## Ga substituting for Al near the a-Al₂O₃/a-InGaZn₄O₇ interface, 0.1 Å into the amorphous InGaZn4O7 from interface 1, at a site bonded to 5 O, Fermi level at the VBM of amorphous InGaZn4O7, against α-Ga and fcc Al
DFT-r2SCAN results
remark: one site in one model; not checked against measurements
ΔEf, charge state 0: 2.83 eV

## amorphous InGaZnO4 of low density (5.53 g/cm³), Zn atom (bonded to 4 O; 3.26 Å from the defect) at an O vacancy (charge 0; the missing O was bonded to 2 In and 1 Ga; nearest metals Ga at 1.8 Å, In at 1.8 Å, In at 2.7 Å, Ga at 2.9 Å and Zn at 3.3 Å)
LAK on r²SCAN geometries results
remark: such values missed their lab check; a learned potential made the glass
⁶⁷Zn quadrupole coupling constant (C_Q): 22.0 MHz

## amorphous InGaZnO_x (In/Ga/Zn molar ratio 1/1/2), In atom (bonded to 6 O; 2.91 Å from the defect) at interstitial H (charge +1; as a hydroxyl; nearest metals Ga at 2.4 Å, Zn at 2.5 Å, Zn at 2.6 Å, Zn at 2.8 Å and Ga at 2.9 Å)
HSE06 on r²SCAN geometries results
remark: such values missed their lab check, which had only other elements; a learned potential made the glass
indium-115 quadrupolar coupling C_Q: -223 MHz

## the aqueous oxidation of the Si-Si bond of SiH2(OH)-Si(SiH3)3 (a cluster model of silicon) by HO2⁻, 3 further explicit waters, etchant at 1 mol/L, multistep oxidation
B3LYP-D4/C-PCM results
remark: this method missed its lab check
free-energy increase ΔG at 25 °C between the two states identified by ωB97M-V as setting the barrier: 45.4 kJ mol⁻¹

## TiC (space group Fm3̄m), Mn on the C site
RPBE on r²SCAN geometries results
remark: not checked against measurements
solution energy of Mn relative to bulk Mn and diamond: 4.99 eV

## CH(CH₃)CH₂CH₂CH₂CH₂ ring adsorbed on Ir(211)
r²SCAN+rVV10//rev-vdW-DF2 results
remark: the same calculation in rev-vdW-DF2 missed its lab check on binding energies
Gibbs free energy change on adsorption (harmonic) at 200 °C and 10 Pa: 0.09 eV
Gibbs free energy change on adsorption (harmonic) at 300 °C and 10 Pa: 0.35 eV
Gibbs free energy change on adsorption (harmonic) at 400 °C and 10 Pa: 0.60 eV

## the gas-phase dissociative ionization e⁻ + Ir(allyl) → Ir + allyl⁺ + 2 e⁻
ωB97M-V//ωB97X-D3(BJ) results
remark: not checked against measurements; unsure, as CCSD(T) disagrees; includes a large, rough spin-orbit shift
thermodynamic threshold energy at 0 K: 10.92 eV

## second saddle point on the path by which water, aided by H₃PO₄, cleaves the Si–O bond of the SiO₂ model compound Si(OSiH₃)(OH)F-OSiH₃ in aqueous solution, 3 further explicit waters, etchant at 1 mol/L, associative path; at this point: H transfer
B3LYP-D4/C-PCM results
Si–O distance to the leaving group: 1.756 Å
imaginary frequency (absolute value): 326 cm-1